Ca₃Sn₂PbHg₃O₆Cl₆ (space group Cm) / HSE06 / mean Pb–neighbor distance (3 nearest neighbors): 2.404 Å / mean Sn–neighbor distance (3 nearest neighbors): 2.183 Å